HSE06 ΔSCF on r2SCAN geometries run on amorphous In-Ga-Zn oxide (In:Ga:Zn = 1:1:2), Ga atom (neighbours O at 1.83, 1.84 and 1.92 Å; H at 1.60 Å; nearest metal Ga at 2.97 Å; 1.6 Å from the defect) at an O vacancy holding one H (charge +1; as H on metal; the missing O was bonded to 1 In, 1 Ga and 1 Zn; nearest metals Ga at 1.6 Å, In at 2.1 Å, Zn at 2.4 Å, Zn at 3.2 Å and Zn at 3.3 Å) (remark: not checked against measurements; a learned potential made the glass; without the cell's charged background, about 0.2 eV higher per unit of positive charge) finished: core-level Ga 2p binding-energy shift (relative to its element's mean in the defect-free film) = 0.24 eV
RPBE on rescaled r2SCAN geometries run on cubic copper in Fm-3m, no. 225, (111) cleavage through a layer of substitutional Re on Cu sites, 4.52 Re atoms/nm² (1 per 4 primitive surface cells), charge-neutral supercell, cleaved between atomic layers 2.06 Å apart (remark: not checked against measurements; may be of another magnetic state) finished: relaxed work of separation (both faces together) = 2.62 J/m²
r2SCAN+rVV10 run on layered hexagonal AlN co-doped with 25 cat% Zn and 12.5 cat% V, held flat, unstressed, disorder represented by a single Al30Zn12V6N48 quasirandom cell finished: mean Bader charge of Al = 2.52 e, mean Bader charge of V = 2.00 e, mean Bader charge of Zn = 1.16 e, mean Bader charge of N = -2.11 e
r2SCAN ΔSCF run on wurtzite aluminum nitride in P63mc, no. 186, complex formed by interstitial hydrogen and an aluminum monovacancy, charge -2, atom: Al with 4 N at 1.79 to 1.91 Å, 3.1 Å from the defect (remark: such values missed their lab check, which had only other elements) finished: core-level Al 2p binding-energy shift (relative to the perfect crystal) = -1.37 eV, initial-state part of the Al 2p shift (relative to the perfect crystal) = -1.36 eV, final-state (screening) part of the Al 2p shift (relative to the perfect crystal) = -0.01 eV
CCSD(T)//ωB97X-D3(BJ) run on gas-phase dissociative ionization e⁻ + GeEt → Ge + C2H5⁺ + 2 e⁻ (remark: not checked against measurements; an atom's spin-orbit lowering may be too small) finished: thermochemical threshold energy at 0 K = 10.50 eV
ωB97M-V//ωB97X-D3(BJ) run on gas-phase reaction RuCp2 + C6H5OH → Ru(OC6H5)Cp + CpH, second reactant: a molecular model of a phenolic hydroxyl; surface modeled: an oxidised carbon mask, or a resist (remark: not checked against measurements; the saddle lies below the separated products) finished: activation enthalpy at 298 K (from separated reactants, singlet path) = 188.3 kJ/mol
harmonic transition-state theory on RPBE//rev-vdW-DF2 run on reaction Co(iPr-amd)* + H* → Co* + HiPr-amd* on Al/Co-terminated CoAl(110), HiPr-amd: N,N'-diisopropylacetamidine, iPr-amd: N,N'-diisopropylacetamidinate (remark: the program warned about an electronic state; may include the slab's own magnetism; the saddle is only one stage's, and another may be higher; DFT didn't follow the whole path) finished: log10 of the forward rate constant in s⁻¹ (200 °C, per site at unit coverages) = 0.6, log10 of the forward rate constant in s⁻¹ (300 °C, per site at unit coverages) = 2.9, log10 of the forward rate constant in s⁻¹ (400 °C, per site at unit coverages) = 4.5
rev-vdW-DF2 run on CH2CH/δ-Ni2Si(100) (Ni-terminated, axes b < a < c) finished: net Bader charge on the adsorbate = -0.77 e, work function change on adsorption (one adsorbate per 1.05 nm²) = -0.23 eV, highest harmonic wavenumber of the adsorbate = 3087 cm-1
r2SCAN+rVV10 run on α-PbO2-type TiO2 with 2 Sn for Ti in 8 formula units, one quasi-random cell, stress-free (remark: this method missed its lab check; these methods wrongly put other TiO2 phases below rutile; the α-PbO2-type cell's phonons weren't tested) finished: energy relative to the rutile phase = -38.6 meV per formula unit
ωB97M-V//r2SCAN+rVV10 run on XeF2 adsorbate on a fluorinated α-Al2O3(0001) slab, 15.3 bridging F atoms/nm², undissociated, 0.73 molecules/nm² (remark: not checked against measurements) finished: adsorption energy (negative if bound) = -0.27 eV
DFT (LDA) run on perovskite SrTiO3/CaZrO3 (110) superlattice, 1 and 1 cation planes in turn, stress-free, space group Ccc2, pseudocubic axes a ≤ b (remark: the same calculation in PBEsol on the r2SCAN+rVV10 structure missed its lab check) finished: optical permittivity along a = 5.13, optical permittivity along b = 5.13, optical permittivity along c = 4.87
DFT-HSE06 run on Re3P4 in C2/m, r2SCAN structure, axes b < c < a finished: product ρλ of resistivity and mean free path (constant mean free path, from the conductivity's mean over directions) = 20.1 ×10⁻¹⁶ Ω m²
r2SCAN with semicore states run on amorphous InGaO_x (In/Ga = 1/1), In atom (bonded to 6 O at 2.10 to 2.40 Å), quenched sample no. 4, free of defects (remark: such values missed their lab check, which had only other elements; a learned potential made the glass) finished: quadrupole coupling C_Q of ¹¹⁵In = 163 MHz
DFT-r2SCAN run on α-quartz silica, oxygen-site arsenic, net magnetization 0 μB (q = +3), 1 μB (q = +2) (remark: it has rearranged away from the named sites; an unsure charge correction; a lower state was found; such barriers missed their lab check, and real ones can be far lower) finished: classical capture barrier from the configuration-coordinate curves (hole capture at charge +2) = 0.34 eV, Marcus capture barrier (hole capture at charge +2) = 0.29 eV
DFT-r2SCAN run on antipolar orthorhombic (Pbca) Hf0.5Zr0.5O2 with Y on 6.25% of the cation sites and compensating vacancies on 1.56% of the O sites, clamped to the polar phase's (111) plane at -2% biaxial strain, in its own lowest orientation, one quasi-random Hf15Zr15Y2O63 cell (remark: not checked against measurements) finished: shortest edge of the pseudocubic cell = 5.007 Å, middle edge of the pseudocubic cell = 5.074 Å, longest edge of the pseudocubic cell = 5.225 Å
scalar-relativistic r2SCAN run on an isolated pair of neutral Mg and Sn atoms, lowest electronic state found, spin-unrestricted finished: net number of unpaired spins (1.2 Å apart) = 2, net number of unpaired spins (1.3 Å apart) = 2, net number of unpaired spins (1.4 Å apart) = 2, net number of unpaired spins (1.5 Å apart) = 2, net number of unpaired spins (1.6 Å apart) = 2, net number of unpaired spins (1.8 Å apart) = 2
DFT-PBEsol run on H-covered Ge(111), band of the bend of GeH bonded to three Ge (2 modes per cell) at the reacting site before the step AsH3(g) + H* → AsH2* + H2(g) (at a surface Ge atom), 1.2 nm² cell (remark: not checked against measurements) finished: infrared intensity (per cell, field normal to the surface) = 0.0 km/mol
r2SCAN+rVV10//rev-vdW-DF2 run on CH3C-covered Ni(111), periodic surface cell of 0.85 square nanometres (remark: not checked against measurements) finished: mean formation energy per adsorbate (10.6 per nm², against CH4(g) and H2(g)) = 2.04 eV
DFT-PBEsol run on monoclinic zirconia in P21/c, no. 14, tantalum–vacancy pair moving on the zirconium sublattice, path: the lowest for long-range travel along one line, charge -3 (remark: a rival form or path lies close; not checked against measurements) finished: migration volume (positive if pressure raises the barrier) = -5.3 Å³, slope of the migration barrier with tensile biaxial strain in the (001) plane = 18 meV/%, slope of the migration barrier with tensile strain under uniaxial stress along [100] = 39 meV/%
r2SCAN-D4/SMD//B3LYP-D4 run on aqueous Ge–Si oxidation reaction between H2O2 and the Ge(SiH3)3–SiH3 molecular cluster model of SiGe, microsolvated by 3 additional H2O, etchant at 1 M, multistep oxidative route, not the lowest identified (remark: this method missed its lab check; ωB97M-V's barriers for Ge and SiGe are far above those from measured etch rates) finished: Gibbs energy barrier at 25 °C (largest rise from the reactants or any minimum reached first) = 88.7 kJ/mol
DFT-PBEsol run on Hf0.5Zr0.5O2 (polar orthorhombic Pca2₁) doped with La on 6.25% of the cation sublattice and charge-balanced by vacancies on 1.56% of O sites, epitaxially strained to the (001) plane of the polar phase at -3% biaxial strain, in its own lowest-energy orientation, single Hf15Zr15La2O63 SQS (remark: not checked against measurements) finished: shortest edge of the pseudocubic cell = 4.908 Å, middle edge of the pseudocubic cell = 5.113 Å, longest edge of the pseudocubic cell = 5.332 Å
DFT-r2SCAN run on amorphous 5:1:3 indium-gallium-zinc oxide, In atom (bonded to 6 O; 3.17 Å from the defect) at an O vacancy holding two H (charge 0; as two H on metals; the missing O was bonded to 2 In and 1 Zn; nearest metals In at 2.1 Å, In at 2.1 Å, Zn at 2.2 Å, In at 3.2 Å and Zn at 3.2 Å) (remark: not checked against measurements; a learned potential made the glass; with the core hole its sign may differ) finished: initial-state In 1s binding-energy shift (relative to its element's mean in the defect-free film) = -0.07 eV, initial-state In 1s binding-energy shift (relative to the same atom without the defect) = 0.00 eV
DFT-HSE06 run on substitutional Al at the Si site in an amorphous SiO2 stack between Mo(110) electrodes with 1.8 extra O/nm², N = 8.9×10¹³ cm⁻², a-SiO2 site coordinated to 4 O, 6.6 Å from the electrode's outermost plane at interface 1 (remark: one site in one model) finished: charge state at the electrode's Fermi level = -1 e, number of Bader electrons that the electrode gains from the defect = -0.37, length of the Al atom's shortest bond, to O = 1.74 Å, Bader charge of the Al atom = 2.60 e
TASK on r2SCAN geometries run on 3C-SiC:Ge (F-43m, [Ge] = 3.0×10²¹ cm⁻³, 6.25% of C sites), neutral dopants in a periodic supercell, undoped r2SCAN lattice parameters, without SOC (remark: not checked against measurements) finished: mean energy of the Ge p level in the valence band (above the valence band edge) = -0.71 eV, bottom of the Ge p level in the valence band (above the valence band edge) = -1.11 eV, top of the Ge p level in the valence band (above the valence band edge) = -0.28 eV, filling of the Ge p level in the valence band = 100 %, share on Ge of the Ge p level in the valence band = 31 %
ωB97M-V/SMD//B3LYP-D4 run on aqueous oxidation of the Si-H bond of Si(SiH3)(NH2)(OH)-H (a cluster model of silicon with nitrogen) by HO2⁻, extra explicit H2O: 3, etchant: 1 mol/L, reaction type: multistep oxidation (remark: this method missed its lab check; probably overstates the barrier, as another protonated group would leave first; probably too high, as this functional overestimates saddles with a long O-O bond) finished: Gibbs energy barrier at 25 °C (largest rise from the reactants or any minimum reached first, even off the path) = 58.6 kJ/mol, log10 of the Eyring rate per bond in s⁻¹ (25 °C, 1 mol/L of etchant) = 2.5, log10 of the second-order Eyring rate constant per bond in L mol⁻¹ s⁻¹ (25 °C, dilute limit) = 3.9
ωB97M-V//ωB97X-D3(BJ) run on gas-phase reaction Ru(dmbd)(CO)2 + Si(OH)(NH2)3 → RuH(OSi(NH2)3)(dmbd)(CO)2, second reactant: a molecular model of a silanol on nitride; surface modeled: silicon nitride; dmbd: 2,3-dimethylbutadiene (remark: not checked against measurements; part of the path wasn't followed, so the barrier may be higher) finished: activation enthalpy at 298 K (from separated reactants, singlet path) = 73.0 kJ/mol
r2SCAN + Boltzmann transport with a constant mean free path run on CoB in Pnma, r2SCAN structure, axes b < c < a (remark: not checked against measurements; it has a gap, or nearly one, in some functional, so may be no metal) finished: transverse orbital magnetoresistance Δρ/ρ (averaged over three axes, with field times mean free path at 100 T nm) = 2.2 %, transverse orbital magnetoresistance Δρ/ρ (averaged over three axes, with field times mean free path at 1000 T nm) = 120 %, longitudinal orbital magnetoresistance Δρ/ρ (averaged over three axes, with field times mean free path at 100 T nm) = 0.48 %, longitudinal orbital magnetoresistance Δρ/ρ (averaged over three axes, with field times mean free path at 1000 T nm) = 12 %
scalar-relativistic MP2 run on Kr–Xe pair (neutral atoms, isolated), state: lowest found, energy reference: free atoms (remark: the same calculation in r2SCAN missed its lab check on noble gases' repulsion below 80 eV) finished: interaction energy (3 Å apart) = 0.542 eV, interaction energy (3.25 Å apart) = 0.209 eV, interaction energy (3.5 Å apart) = 0.064 eV, interaction energy (3.75 Å apart) = 0.006 eV
DFT-PBEsol run on antipolar orthorhombic Pbca Hf0.5Zr0.5O2 with cation fractions of 3.12% gadolinium and 3.12% tantalum, unstressed, disorder represented by a single Hf15Zr15GdTaO64 quasirandom cell (remark: not checked against measurements) finished: energy relative to the polar Pca21 phase = -14.2 meV per formula unit
r2SCAN (VASP) run on GaP in F-43m, Tl on Ga's site at the antiphase boundary on (110), after sliding sideways from the ideal structure, charge 0, relative to its site in the bulk (remark: not checked against measurements; the reference site may not be converged) finished: site energy (0.9 Å from the fault's middle, beside 3 P and 1 Ga) = -0.270 eV, site energy (2.9 Å from the fault's middle, beside 4 P) = -0.120 eV, site energy (4.9 Å from the fault's middle, beside 4 P) = 0.019 eV, site energy (6.8 Å from the fault's middle, beside 4 P) = -0.069 eV
PBE0-D3(BJ)//ωB97X-D3(BJ) run on gas-phase dissociative ionization e⁻ + AlMe(OH)2 → Al(OH)2 + CH3⁺ + 2 e⁻ (remark: not checked against measurements) finished: thermochemical threshold energy at 0 K = 13.44 eV
PBE0-D3(BJ)//ωB97X-D3(BJ) run on electron attachment to an isolated AsH(OH) molecule with dissociation into neutral AsH and the OH⁻ anion (remark: not checked against measurements) finished: thermochemical threshold energy at 0 K = 1.64 eV